[r2SCAN+rVV10] W(110) (clean surface), surface W atom (bonded to 10 W, and to F of the adsorbate; level with the adsorbate-free surface's top heavy atom; one of 5 alike) beside reacted SF4 (split into S (on W) and 4 × F (on W)), surface coverage 0.88 nm⁻² (remark: other products may be lower): shortest bond length W-W = 2.60 Å, longest bond length W-W = 3.22 Å, bond length W-F (to the adsorbate) = 2.11 Å